DFT results

Calculations on the reaction Ge-O-H* + ZnEt2 → Ge-O-ZnEt* + C2H6 (next cycle's ligand exchange; following O-H* + GeCl4 → O-GeCl3* + HCl and then O-GeCl3* + H2O → O-GeCl2(OH)* + HCl and then O-GeCl2(OH)* + H2O → O-GeCl(OH)2* + HCl and then O-GeCl(OH)2* + H2O → O-Ge(OH)3* + HCl; the grafted Ge is bonded to one O of the surface) on α-cristobalite SiO2(101) slab with 4.9 single Si–OH groups per square nanometer of surface (1.63 nm² cell) with r2SCAN+rVV10 yield a highest occupied level of the slab (before the step, relative to vacuum) of -8.07 eV, a lowest unoccupied level of the slab (before the step, relative to vacuum) of -1.61 eV and a change in the cell's outward dipole (at the transition state, from the surface before the step) of 0.06 e Å.